{"compound": "(110) face of silicon in which every outermost atom carries one hydrogen atom", "system": "reaction Si-H* + MoCl5 → Si-Cl* + MoHCl4, 1.25 nm² cell, gas at 10 Pa", "method": "transition-state theory on optB88-vdW//r2SCAN+rVV10", "remark": "r2SCAN+rVV10 missed its lab check on sticking probabilities", "log10(net TOF / s⁻¹) at 150 °C, without competing reactions": -4.5, "log10(net TOF / s⁻¹) at 250 °C, without competing reactions": -3.7, "log10(net TOF / s⁻¹) at 350 °C, without competing reactions": -3.2, "log10(net TOF / s⁻¹) at 450 °C, without competing reactions": -2.8}
{"compound": "amorphous HfO₂ surface bearing 6.7 OH groups per nm²", "system": "reaction [C8H17O3P]H* + HfCp(NMe2)3 → [C8H17O3P]Hf(C5H5)(NMe2)2* + HNMe2 (HfCp(NMe2)3 = (cyclopentadienyl)tris(dimethylamido)hafnium) at a full inhibitor layer of octylphosphonic acid (bound by OctPO3H2 + OH* → PC8H17O3* + H* + H2O; 5.0 per nm²), 1.19 nm² cell, gas at 10 Pa", "method": "transition-state theory on HSE06-D3(BJ)//r2SCAN+rVV10", "remark": "not checked against measurements; from a constrained structure, not a true saddle; one patch of a glass that a learned potential made; the final products' energy is unknown; the reference layer relaxed to a lower form; with estimated vibrations", "log10(net TOF / s⁻¹) at 150 °C, without competing reactions": -94.9, "log10(net TOF / s⁻¹) at 250 °C, without competing reactions": -78.2, "log10(net TOF / s⁻¹) at 350 °C, without competing reactions": -66.8}
{"compound": "clean Co(0001)", "system": "reaction [C4H9S]* + MoCl5 → Cl* + [C4H9S]MoCl4 at a full inhibitor layer of butanethiol (bound by BuSH → C4H9S* + ½ H2; 6.1 per nm²), 1.47 nm² cell, gas at 10 Pa", "method": "transition-state theory on r2SCAN+rVV10", "remark": "not checked against measurements; a higher saddle may lie on the way; an inhibitor lifts off the surface, over an unknown barrier; from a constrained structure, not a true saddle; includes a rearrangement of the surface; the adsorbed precursor is ionized, so this holds only at about one per cell; the separated products may be too high; the top may be a constrained point on the way into the layer; with estimated vibrations", "log10(net TOF / s⁻¹) at 250 °C, without competing reactions": -10.8, "log10(net TOF / s⁻¹) at 400 °C, without competing reactions": -8.6, "log10(net TOF / s⁻¹) at 550 °C, without competing reactions": -7.2}
{"compound": "m-ZrO₂(1̄11) hydroxylated with 4.5 bridging OH nm⁻²", "system": "reaction [C4H9S]* + Zr(NMe2)4 → NMe2* + [C4H9S]Zr(NMe2)3 (Zr(NMe2)4 = tetrakis(dimethylamido)zirconium) at a full inhibitor layer of butanethiol (bound by BuSH + OH* → C4H9S* + H2O; 3.0 per nm²), less one molecule per cell,, 1.33 nm² cell, gas at 10 Pa", "method": "transition-state theory on r2SCAN+rVV10", "remark": "not checked against measurements; no saddle was found; the adsorbed product is only the whole precursor, with a bridging ligand; the products lie above the transition state; with estimated vibrations", "log10(net TOF / s⁻¹) at 150 °C, without competing reactions": -2.2, "log10(net TOF / s⁻¹) at 250 °C, without competing reactions": -1.1, "log10(net TOF / s⁻¹) at 350 °C, without competing reactions": -0.4}
{"compound": "chlorine-passivated Si₀.₅Ge₀.₅(100)-(2×1) surface with a single Cl on every dimer atom", "system": "reaction Cl* + PH2(tBu) → H* + PH(tBu)Cl (PH2(tBu) = (tert-butyl)phosphine), 1.22 nm² cell, gas at 10 Pa", "method": "transition-state theory on HSE06-D3(BJ)//r2SCAN+rVV10", "remark": "r2SCAN+rVV10 missed its lab check on sticking probabilities; a lower path may exist; a lower, reacted state exists; one random arrangement of the alloy; with estimated vibrations", "log10(net TOF / s⁻¹) at 150 °C, without competing reactions": -23.0, "log10(net TOF / s⁻¹) at 250 °C, without competing reactions": -18.6, "log10(net TOF / s⁻¹) at 350 °C, without competing reactions": -15.6, "log10(net TOF / s⁻¹) at 450 °C, without competing reactions": -13.4}
{"compound": "clean Ru(0001)", "system": "reaction [C4H9N]H* + Ru(EtCp)2 → [C4H9N]Ru(EtCp)* + EtCpH (Ru(EtCp)2 = bis(ethylcyclopentadienyl)ruthenium) at a full inhibitor layer of butylamine (bound by BuNH2 → C4H10N* + ½ H2; 2.5 per nm²), 1.57 nm² cell, gas at 10 Pa", "method": "transition-state theory on optB88-vdW//r2SCAN+rVV10", "remark": "not checked against measurements; an unconfirmed saddle; the separated products may be too high; with estimated vibrations", "log10(net TOF / s⁻¹) at 150 °C, without competing reactions": -20.2, "log10(net TOF / s⁻¹) at 250 °C, without competing reactions": -15.7, "log10(net TOF / s⁻¹) at 350 °C, without competing reactions": -13.0}
{"compound": "amorphous Al2O3 with 7.2 OH per nm²", "system": "reaction MoCl5 → MoCl4* + Cl* at a full inhibitor layer of 1,2-ethanedithiol (bound by ethanedithiol + OH* → C2H5S2* + H2O; 2.7 per nm²), 1.11 nm² cell, gas at 10 Pa", "method": "transition-state theory on rev-vdW-DF2//r2SCAN+rVV10", "remark": "not checked against measurements; from a constrained structure, not a true saddle; one patch of a glass that a learned potential made; the product can fall back, so it assumes a further step that takes 1 s; the slab has a lower form; with estimated vibrations", "log10(net TOF / s⁻¹) at 250 °C, without competing reactions": -12.3, "log10(net TOF / s⁻¹) at 400 °C, without competing reactions": -12.7, "log10(net TOF / s⁻¹) at 550 °C, without competing reactions": -12.9}
{"compound": "amorphous Ta2O5 with 4.7 OH per nm², carrying the product of O-H* + MoO2(acac)2 → O-MoO2(acac)* + Hacac", "system": "reaction MoO2(acac)* + H2 → MoHO(OH)(acac)*, 1.27 nm² cell, gas at 10 Pa", "method": "transition-state theory on optB88-vdW//r2SCAN+rVV10", "remark": "not checked against measurements; one patch of a glass that a learned potential made; the precursor's own reaction is doubtful; the product can fall back, so it assumes a further step that takes 1 s; the reference surface relaxed to a lower form; the slab has a lower form; with estimated vibrations", "log10(net TOF / s⁻¹) at 150 °C, without competing reactions": -21.6, "log10(net TOF / s⁻¹) at 250 °C, without competing reactions": -19.6, "log10(net TOF / s⁻¹) at 350 °C, without competing reactions": -18.3, "log10(net TOF / s⁻¹) at 450 °C, without competing reactions": -17.3}
{"compound": "amorphous MoO₃ slab with a surface OH density of 4.1 per nm², modeling the native oxide on molybdenum", "system": "reaction MoCl5 → MoCl4* + Cl* at a full inhibitor layer of (dimethylamino)trimethylsilane (bound by SiMe3(NMe2) + H* → SiC3H9* + C2H7N; 2.7 per nm²), less one molecule per cell,, 1.46 nm² cell, gas at 10 Pa", "method": "transition-state theory on r2SCAN+rVV10", "remark": "not checked against measurements; a structure isn't fully relaxed; a surface atom is drawn up, over an unknown barrier; from a constrained structure, not a true saddle; one patch of a glass that a learned potential made; the product can fall back, so it assumes a further step that takes 1 s; with estimated vibrations", "log10(net TOF / s⁻¹) at 250 °C, without competing reactions": -7.2, "log10(net TOF / s⁻¹) at 400 °C, without competing reactions": -8.6, "log10(net TOF / s⁻¹) at 550 °C, without competing reactions": -9.5}
{"compound": "clean Cu(111)", "system": "reaction Ru(PhEt)(Et-chd) → Ru(Et-chd)* + PhEt* (Ru(PhEt)(Et-chd) = (1-ethyl-1,4-cyclohexadiene)(ethylbenzene)ruthenium) at a full inhibitor layer of 3-hexyne (bound by hexyne → C6H9* + ½ H2; 2.7 per nm²), less one molecule per cell,, 1.48 nm² cell, gas at 10 Pa", "method": "transition-state theory on r2SCAN+rVV10", "remark": "not checked against measurements; a by-product's leaving isn't counted; from a constrained structure, not a true saddle; the inhibitors move aside, over an unknown barrier; the product can fall back, so it assumes a further step that takes 1 s; with estimated vibrations", "log10(net TOF / s⁻¹) at 150 °C, without competing reactions": -8.5, "log10(net TOF / s⁻¹) at 250 °C, without competing reactions": -9.2, "log10(net TOF / s⁻¹) at 350 °C, without competing reactions": -9.7}
{"compound": "amorphous SiO₂ surface bearing 4.1 OH groups per nm²", "system": "reaction O-[C3H9Si]* + GaMe3 → O-GaMe2* + [C3H9Si]Me (GaMe3 = trimethylgallium) at a full inhibitor layer of (dimethylamino)trimethylsilane (bound by SiMe3(NMe2) + H* → SiC3H9* + C2H7N; 2.8 per nm²), less one molecule per cell,, 1.45 nm² cell, gas at 10 Pa", "method": "transition-state theory on HSE06-D3(BJ)//r2SCAN+rVV10", "remark": "not checked against measurements; includes a rearrangement of the surface; one patch of a glass that a learned potential made; the slab has a lower form; with estimated vibrations", "log10(net TOF / s⁻¹) at 150 °C, without competing reactions": -22.9, "log10(net TOF / s⁻¹) at 250 °C, without competing reactions": -18.9, "log10(net TOF / s⁻¹) at 350 °C, without competing reactions": -16.2}
{"compound": "bare C54-TiSi2(001)", "system": "reaction MoO2Cl2 → MoOCl2* + O* at a full inhibitor layer of aniline (bound by aniline → C6H6N* + H*; 4.5 per nm²), 1.57 nm² cell, gas at 10 Pa", "method": "transition-state theory on r2SCAN+rVV10", "remark": "not checked against measurements; from a constrained structure, not a true saddle; the product can fall back, so it assumes a further step that takes 1 s; the slab has a lower form; the top may be a constrained point on the way into the layer; with estimated vibrations", "log10(net TOF / s⁻¹) at 250 °C, without competing reactions": -9.9, "log10(net TOF / s⁻¹) at 400 °C, without competing reactions": -8.1}
{"compound": "bare NiAl(110)", "system": "reaction MoO2Cl2 → MoO2Cl* + Cl* at a full inhibitor layer of aniline (bound by aniline → C6H6N* + ½ H2; 4.3 per nm²), 0.92 nm² cell, gas at 10 Pa", "method": "transition-state theory on rev-vdW-DF2//r2SCAN+rVV10", "remark": "not checked against measurements; from a constrained structure, not a true saddle; other bonds change too; the inhibitors move aside, over an unknown barrier; the product can fall back, so it assumes a further step that takes 1 s; the top may be a constrained point on the way into the layer; with estimated vibrations", "log10(net TOF / s⁻¹) at 250 °C, without competing reactions": -15.3, "log10(net TOF / s⁻¹) at 400 °C, without competing reactions": -14.9, "log10(net TOF / s⁻¹) at 550 °C, without competing reactions": -14.7}
{"compound": "AlN(0001), with NH2 on three in four of the top Al atoms and NH3 on the rest, carrying the product of N-H* + Ru(EtCp)(NC4H4) → N-Ru(EtCp)* + pyrrole", "system": "reaction Ru(EtCp)* + H2 → RuH(EtCp)* + H* (with that H on an atom that held the fragment), 1.00 nm² cell, gas at 10 Pa", "method": "transition-state theory on r2SCAN+rVV10", "remark": "not checked against measurements; the polar slab has an unscreened field; the precursor's own reaction is doubtful; the product can fall back, so it assumes a further step that takes 1 s", "log10(net TOF / s⁻¹) at 150 °C, without competing reactions": -10.8, "log10(net TOF / s⁻¹) at 250 °C, without competing reactions": -10.9, "log10(net TOF / s⁻¹) at 350 °C, without competing reactions": -10.9, "log10(net TOF / s⁻¹) at 450 °C, without competing reactions": -10.9}
{"compound": "clean W(110)", "system": "reaction [C6H5N]H* + Ta(NMe2)5 → [C6H5N]Ta(NMe2)4* + HNMe2 (Ta(NMe2)5 = pentakis(dimethylamido)tantalum) at a full inhibitor layer of aniline (bound by aniline → C6H6N* + ½ H2; 2.7 per nm²), 1.48 nm² cell, gas at 10 Pa", "method": "transition-state theory on optB88-vdW//r2SCAN+rVV10", "remark": "not checked against measurements; with estimated vibrations", "log10(net TOF / s⁻¹) at 150 °C, without competing reactions": -12.9, "log10(net TOF / s⁻¹) at 250 °C, without competing reactions": -11.6, "log10(net TOF / s⁻¹) at 350 °C, without competing reactions": -10.8}
{"compound": "clean Mo(110)", "system": "reaction MoCl5 → MoCl4* + Cl* at a full inhibitor layer of phenylphosphonic acid (bound by PhPO3H2 → PC6H6O3* + ½ H2; 2.0 per nm²), 1.54 nm² cell, gas at 10 Pa", "method": "transition-state theory on optB88-vdW//r2SCAN+rVV10", "remark": "not checked against measurements; each molecule is taken to wait as the bound ion; from a constrained structure, not a true saddle; other bonds change too; the adsorbed precursor is ionized, so this holds only at about one per cell; the inhibitors move aside, over an unknown barrier; with estimated vibrations", "log10(net TOF / s⁻¹) at 250 °C, without competing reactions": 0.2, "log10(net TOF / s⁻¹) at 400 °C, without competing reactions": 2.8, "log10(net TOF / s⁻¹) at 550 °C, without competing reactions": 3.5}
{"compound": "amorphous Si3N4 with 4.3 NH2 and 4.3 NH per nm²", "system": "reaction Mo(CO)6 → Mo(CO)5* + CO at a full inhibitor layer of octylphosphonic acid (bound by OctPO3H2 + NH2* → PC8H18O3* + NH3; 4.3 per nm²), 1.16 nm² cell, gas at 10 Pa", "method": "transition-state theory on optB88-vdW//r2SCAN+rVV10", "remark": "not checked against measurements; from a constrained structure, not a true saddle; its edge-sharing tetrahedra may be unusually reactive; one patch of a glass that a learned potential made; other bonds change too; the final products' energy is unknown; the slab has a lower form; with estimated vibrations", "log10(net TOF / s⁻¹) at 150 °C, without competing reactions": -99.6, "log10(net TOF / s⁻¹) at 250 °C, without competing reactions": -80.6, "log10(net TOF / s⁻¹) at 350 °C, without competing reactions": -67.7}
{"compound": "rutile SnO₂(110) with 4.7 nm⁻² terminal OH and 4.7 nm⁻² bridging OH", "system": "reaction O-H* + HfCl4 → O-HfCl3* + HCl, 1.29 nm² cell, gas at 10 Pa", "method": "transition-state theory on HSE06-D3(BJ)//r2SCAN+rVV10", "remark": "r2SCAN+rVV10 missed its lab check on sticking probabilities; sensitive to the slab's thickness", "log10(net TOF / s⁻¹) at 150 °C, without competing reactions": 2.5, "log10(net TOF / s⁻¹) at 250 °C, without competing reactions": 3.9, "log10(net TOF / s⁻¹) at 350 °C, without competing reactions": 4.1, "log10(net TOF / s⁻¹) at 450 °C, without competing reactions": 4.0}
{"compound": "clean RuO₂(110) surface", "system": "reaction Hf(NMe2)4 → Hf(NMe2)3* + NMe2* (Hf(NMe2)4 = tetrakis(dimethylamido)hafnium), 1.18 nm² cell, gas at 10 Pa", "method": "transition-state theory on optB88-vdW//r2SCAN+rVV10", "remark": "r2SCAN+rVV10 missed its lab check on sticking probabilities; an upper limit; its electronic state is in doubt; no saddle was found; r2SCAN+rVV10's magnetism here may be an artefact", "log10(net TOF / s⁻¹) at 150 °C, without competing reactions": 4.1, "log10(net TOF / s⁻¹) at 250 °C, without competing reactions": 4.1, "log10(net TOF / s⁻¹) at 350 °C, without competing reactions": 4.0, "log10(net TOF / s⁻¹) at 450 °C, without competing reactions": 4.0}
{"compound": "bare NiSi(010), in the setting Pnma, whose b is the shortest axis", "system": "reaction Ru(EtCp)2 → Ru(EtCp)* + EtCp* (Ru(EtCp)2 = bis(ethylcyclopentadienyl)ruthenium) at a full inhibitor layer of (dimethylamino)trimethylsilane (bound by SiMe3(NMe2) → SiC5H14N* + ½ H2; 0.9 per nm²), 1.13 nm² cell, gas at 10 Pa", "method": "transition-state theory on optB88-vdW//r2SCAN+rVV10", "remark": "not checked against measurements; from a constrained structure, not a true saddle; the slab has a lower form; with estimated vibrations", "log10(net TOF / s⁻¹) at 150 °C, without competing reactions": -12.0, "log10(net TOF / s⁻¹) at 250 °C, without competing reactions": -8.6, "log10(net TOF / s⁻¹) at 350 °C, without competing reactions": -7.4}
{"compound": "clean Pt(111)", "system": "reaction Hf(NMe2)4 → Hf(NMe2)3* + NMe2* (Hf(NMe2)4 = tetrakis(dimethylamido)hafnium) at a full inhibitor layer of acetic acid (bound by AcOH → C2H3O2* + ½ H2; 7.2 per nm²), 1.67 nm² cell, gas at 10 Pa", "method": "transition-state theory on rev-vdW-DF2//r2SCAN+rVV10", "remark": "not checked against measurements; a surface atom is drawn up, over an unknown barrier; from a constrained structure, not a true saddle; the final products' energy is unknown; the inhibitors move aside, over an unknown barrier; with estimated vibrations", "log10(net TOF / s⁻¹) at 150 °C, without competing reactions": -32.2, "log10(net TOF / s⁻¹) at 250 °C, without competing reactions": -27.5, "log10(net TOF / s⁻¹) at 350 °C, without competing reactions": -24.3}
{"compound": "clean TiN(100) surface", "system": "reaction Mo(CO)6 → Mo(CO)5* + CO* at a full inhibitor layer of benzotriazole (bound by benzotriazole → C6H4N3* + ½ H2; 5.0 per nm²), 1.78 nm² cell, gas at 10 Pa", "method": "transition-state theory on rev-vdW-DF2//r2SCAN+rVV10", "remark": "not checked against measurements; from a constrained structure, not a true saddle; the final products' energy is unknown; with estimated vibrations", "log10(net TOF / s⁻¹) at 150 °C, without competing reactions": -92.0, "log10(net TOF / s⁻¹) at 250 °C, without competing reactions": -74.8, "log10(net TOF / s⁻¹) at 350 °C, without competing reactions": -63.1}
{"compound": "model native oxide of W: a-WO₃, 4.1 OH nm⁻²", "system": "reaction [C2H5O]* + MoCl5 → Cl* + [C2H5O]MoCl4 at a full inhibitor layer of ethanol (bound by EtOH + OH* → C2H5O* + H2O; 3.4 per nm²), 1.46 nm² cell, gas at 10 Pa", "method": "transition-state theory on optB88-vdW//r2SCAN+rVV10", "remark": "not checked against measurements; a higher saddle may lie on the way; an unconfirmed saddle; one patch of a glass that a learned potential made; with estimated vibrations", "log10(net TOF / s⁻¹) at 250 °C, without competing reactions": -7.6, "log10(net TOF / s⁻¹) at 400 °C, without competing reactions": -6.0, "log10(net TOF / s⁻¹) at 550 °C, without competing reactions": -4.9}
{"compound": "bare Rh(111)", "system": "reaction MoO2Cl2 → MoO2Cl* + Cl* at a full inhibitor layer of aniline (bound by aniline → C6H6N* + ½ H2; 3.0 per nm²), 0.99 nm² cell, gas at 10 Pa", "method": "transition-state theory on optB88-vdW//r2SCAN+rVV10", "remark": "not checked against measurements; its electronic state is in doubt; r2SCAN+rVV10's magnetism here may be an artefact; the product can fall back, so it assumes a further step that takes 1 s; with estimated vibrations", "log10(net TOF / s⁻¹) at 250 °C, without competing reactions": -4.5, "log10(net TOF / s⁻¹) at 400 °C, without competing reactions": -6.4, "log10(net TOF / s⁻¹) at 550 °C, without competing reactions": -7.6}
{"compound": "amorphous InGaZnO₄ surface bearing 6.9 OH groups per nm²", "system": "reaction Ru(dmbd)(CO)3 → Ru(dmbd)(CO)2* + CO (Ru(dmbd)(CO)3 = tricarbonyl(2,3-dimethylbutadiene)ruthenium), 1.16 nm² cell, gas at 10 Pa", "method": "transition-state theory on HSE06-D3(BJ)//r2SCAN+rVV10", "remark": "r2SCAN+rVV10 missed its lab check on sticking probabilities; one patch of a glass that a learned potential made; the slab has a lower form", "log10(net TOF / s⁻¹) at 150 °C, without competing reactions": -10.5, "log10(net TOF / s⁻¹) at 250 °C, without competing reactions": -8.8, "log10(net TOF / s⁻¹) at 350 °C, without competing reactions": -7.6, "log10(net TOF / s⁻¹) at 450 °C, without competing reactions": -6.7}